DFT results

Compound & Symmetry & System & Functional & Remark & log10 of the equilibrium association constant K = [XY]/([X][Y]) in dilute solution at 100 °C (pair and free-solute concentrations per host atom) & log10 of the equilibrium association constant K = [XY]/([X][Y]) in dilute solution at 400 °C (pair and free-solute concentrations per host atom) \\
\hline
copper (Cu) & #225 & Mo_Cu-O_i pair, 108 atoms in the defect-free supercell & PBEsol on rescaled r2SCAN geometries & not checked against measurements; only an order of magnitude, with no vibrational entropy & 10.6 & 6.2 \\